With r2SCAN linear response, mean field, we obtain for Li2ReO3 (C2/m) a mean-field Néel temperature by linear response of 867 K.